Simulation summary

| Formula | Symmetry | Case | Functional | Remark | Result |
|---|---|---|---|---|---|
| ScV2N2Br | P-6m2 | - | PW91 | - | K0 147 GPa |
| CaCO3 | Pnma | under biaxial strain of +2.4% in the (001) plane, other dimensions fixed | r2SCAN | - | calculated direct gap Eg,dir 5.496 eV |
| calcite-type CoCO3 | - | -1.5% uniaxial strain parallel to [0001] | r2SCAN | - | net magnetic moment μ 0.00 μ_B/atom |
| Fe2Mn | I4/mmm | - | MEAM (force field) | - | average volume per atom 12.0 A^3/atom |
| CoBC | P-6m2 | - | PBE | - | length of lattice vector a 2.736 Å; cell parameter along the c axis 3.587 Å; mass per unit volume 5.838 g/cm3; mean nearest-neighbour distance 1.850 Å |
| HfSiO4 | P-421m | at 2.5 GPa | r2SCAN+rVV10 | - | average electron effective mass 1.58 m_0 |
| AlVGe2 | R3m | - | TPSS | doubtful: it includes the strain energy of another functional's geometry | formation energy per atom 0.38 eV per atom |
| WSn2TaS8 | P3m1 | - | PET-MAD-S 1.6 (machine-learned potential) | doubtful: it includes the strain energy of another functional's geometry | formation energy per atom -0.56 eV per atom |
| Ru2SnSeS2 | Pc | - | SevenNet-0+D3(BJ) (machine-learned potential) | - | K0 108 GPa |
| Cu4Mn4PAs3 | Amm2 | -1% biaxial strain in the (001) plane | PBEsol | not the ground state | cell parameter along the c axis 12.76 Å; mass per unit volume 7.862 g/cm3; mean nearest-neighbour distance 2.362 Å |
| Sc2Ta2GaAs | F222 | ε_biax = +0.8% in the (010) plane | PET-MAD-S 1.6 (machine-learned potential) | - | average volume per atom 18.0 A^3/atom |
| Al2SnO5 | Cmcm | - | PBE | doubtful: it includes the strain energy of another functional's geometry | formation energy per atom -2.32 eV per atom |